Simulation summary

Formula, Symmetry, Case, Theory, Remark, Result
benzotriazole adsorbed on bare Cu2O(111), -, "non-dissociative adsorption, θ = 0.81 nm⁻²", RPBE-D3//r2SCAN+rVV10, -, "E_slab+ads − E_slab − E_ads,free -1.80 eV"
α-Al₂O₃, -, "substitutional silicon impurity at the aluminum site (Si_Al), energetically preferred configuration in each charge state", DD-r2SCAN, not checked against measurements, "lowest of the three principal elastic dipole components, charge -1, Fermi level pinned to the VBM (positive = lattice dilation) 5.7 eV; median eigenvalue of Pij for q = -1 and EF = Ev (positive = lattice expansion) 21.1 eV; elastic dipole tensor, max. principal value (q = -1, EF at VBM, > 0 for expansion) 21.1 eV"
Ir(111)-(2×2) with 0.25 ML of O in fcc sites, -, "C atom (in C4O4W; bonded to O and W, and to Ir of the surface) of reacted W(CO)6 (split into C4O4W (on Ir and O) and 2 × CO (on Ir)), adsorbate coverage of 0.98 per nm²", r2SCAN+rVV10, other products may be lower, length of the C–O bond 1.17 angstrom; length of the C–W bond 2.15 angstrom; C(adsorbate)-Ir(surface) bond distance 2.05 angstrom; perpendicular height above the outermost heavy atom of the adsorbate-free substrate 1.0 angstrom
AlN, -, "vacancy–hydrogen complex (V_N–Hᵢ), charge +1, spin 1/2, about C1 symmetry, nucleus: N with 4 Al at 1.86 to 1.89 Å, 1.86 Å from the atom with the most spin, mean of 2 alike", HSE06 hybrid DFT, this charge is never the stable one, ¹⁴N isotropic hyperfine coupling constant 16.9 MHz; ¹⁴N anisotropic hyperfine constant b (A∥ = a + 2b) 2.32 MHz; Voronoi atomic spin population ρ 0.050 electrons; s-orbital spin population in the atom's PAW sphere 0.006 electrons; PAW-sphere p spin population of the atom 0.029 electrons
"H loss from cyclo[CCH(O)CH₂CH₂CCHCHCH]* to the surface, giving cyclo[C(O)CCHCHCHCCH₂CH₂]* + H*, on Rh(211)", -, -, RPBE//rev-vdW-DF2, not checked against measurements, ΔE of reaction with adsorbates at infinite separation -0.26 eV
fcc Al(100) with one adsorbed F atom per cell, -, 128 Å² surface cell, PBEsol + Boltzmann transport, the same calculation in r2SCAN missed its lab check, "complement of the specularity parameter, 1 - p (0 for specular scattering) 0.160; resistivity increase due to surface scattering times film thickness, per surface, for thick films 1.69 μΩ cm nm; non-specular (diffuse) scattering cross section per defect 11.4 Å²; increase in ρt over the clean surface, normalized to 1 defect per nm² 1.20 μΩ cm nm"
otherwise clean GaAs(110) surface, -, "reaction C2H5* → H* + C2H4(g) (β-hydride elimination; the group's β H atom goes to a surface As atom that is bonded to its site) at two bonded surface atoms (Ga-C2H5 and bare As), in-plane supercell area 1.35 nm²", r2SCAN+rVV10, -, "transition-state interatomic distance of the H–As bond made in the reaction 1.61 angstrom; TS bond length of the C–H bond that is cleaved 1.79 angstrom; R(Ga-C) in the transition-state geometry, shorter of the two bonds broken 2.06 angstrom; R(Ga-C) in the transition-state geometry, longer of the two bonds broken 2.88 angstrom; lower bound on ν_imag at the transition state 788 cm^-1"
chlorinated m-HfO₂(1̄11) with 9.2 Cl/nm², -, "reaction Hf(C2H5)4* → Hf vacancy + Hf(C2H5)4(g) at a top Hf atom (originally bonded to 4 O and 3 Cl), 1.31 nm² slab cell", rev-vdW-DF2//r2SCAN+rVV10, not checked against measurements; includes the strain of a crowded layer; may include a rearrangement of the surface, desorption energy (E_des) of the etch product 1.03 eV
gaseous [Cd(OEt)2]2, -, -, PBE0-D3(BJ), -, electric dipole moment 0.03 D; HOMO energy level -6.72 eV; calculated HOMO–LUMO gap 5.38 eV; ZPE 730.7 kJ/mol; absolute entropy at 298 K (standard state) 681 J/(mol K); harmonic wavenumber of the strongest infrared band 1155 cm^-1
B–O bond cleavage in B(OH)F-OSi(OH)₃ (a borosilicate glass cluster model) by H₃PO₄ in aqueous solution, -, "3 additional explicit water molecules, 1 M etchant, associative mechanism", B3LYP-D4/C-PCM, this method missed its lab check, Gibbs free energy increase at 25 °C between the two points that define the ωB97M-V barrier 47.5 kJ/mol
CoSi2, Fm-3m, "free-standing 1.23 nm thick (111) film, 12 atomic layers, both faces Si-terminated and cut 0.77 Å above the next Co layer, with 8.2 O atoms/nm² adsorbed in an ordered layer on the top face", RPBE on rescaled r2SCAN geometries, -, Fermi-level DOS normalized per conductor atom 0.544 states/(eV atom)
pristine TiC(100), -, "reaction SiMe3(NMe2) → SiMe3* + NMe2* (SiMe3(NMe2) = (dimethylamino)trimethylsilane), in-plane cell area 1.21 nm²", r2SCAN+rVV10, not checked against measurements, "reaction energy with the products still adsorbed and the surface annealed, referenced to the separated reactants -1.10 eV"
Ge (Fd-3m) with As on 1.85% of the Ge sites (8.1×10²⁰ cm⁻³), -, "periodic array of neutral dopants, at the undoped r2SCAN lattice, no spin-orbit coupling, conduction band edge taken at L", TASK on r2SCAN geometries, not checked against measurements; the sampled k-points may miss some valleys, EF − E_CBM of the pure host at equal electron concentration with a homogeneous compensating background charge 0.451 eV
clean Si(001)-2×1, -, "reaction SiH2(g) → SiH2* (addition to dangling bonds; the Si atom bridges the two sites) at the two atoms of one dimer (bare Ge and bare Ge), 2.36 nm² cell", r2SCAN+rVV10, a structure isn't fully relaxed, "ZPE correction to the reaction energy, separated reactants → product 0.16 eV"
the reaction Ti(CH3)2* → Ti(CH2)(CH3)* + H* on Si-terminated C54-TiSi2(111), -, -, optB88-vdW//rev-vdW-DF2, the same calculation in rev-vdW-DF2 missed its lab check, activation energy from the adsorbed reactant 1.05 eV
amorphous Si3N4 with 4.3 NH2 and 4.3 NH per nm², -, "MoCl5 adsorbed on a full inhibitor layer of acetylacetone (enol) (bound by Hacac + NH2* → C5H7O2* + NH3; 3.4 per nm²), 1.16 nm² cell", rev-vdW-DF2//r2SCAN+rVV10, not checked against measurements; one patch of a glass that a learned potential made; the slab has a lower form, "adsorption energy for molecular (undissociated) adsorption, negative if favourable -1.34 eV"